Computed values

According to rev-vdW-DF2, Rh(CH3C(O)CHC(CH2)O)(CO)2 adsorbed on Si-terminated MnP-type RhSi(011) (axes b < a < c) has a nearest surface Si distance from adsorbate Rh of 2.37 angstrom, a d_min(Rh_ads-Rh_surf) of 2.79 angstrom, a nearest surface Si distance from adsorbate C of 1.96 angstrom, a nearest surface Si distance from adsorbate O of 1.70 angstrom, a nearest surface Rh distance from adsorbate C of 2.10 angstrom and a longest intra-adsorbate C-C bond length of 1.49 angstrom.